Task: estimate the r2SCAN+rVV10 result for one Ar atom in amorphous InGaZnO4 (at one cell's lowest site, centred 2.09 Å from the nearest atom of the undisturbed glass, closest contact Ar to Zn 2.49 Å, at rest) (remark: a learned potential made the glass; bonds of the glass change).
Answer: argon partial charge from Bader analysis -0.02 e, maximum atomic displacement of the glass 0.92 Å and deformation energy of the glass 0.58 eV